First-principles data

LaPt2 (P6/mmm) by r2SCAN meta-GGA → average interband ε₂ between 800 and 2500 nm 8.0